DFT results

α-quartz SiO2(0001) with 9.7 geminal silanols per nm², after adsorbing 5.6 HCl per nm², 1.44 nm² cell by r2SCAN+rVV10 (remark: from a provisional projection) -> bond-averaged Cl-H ICOHP for added Cl atoms with H coordination number 1 -7.12 eV, mean ICOBI per Cl–H bond, added Cl with 1 H neighbors 0.79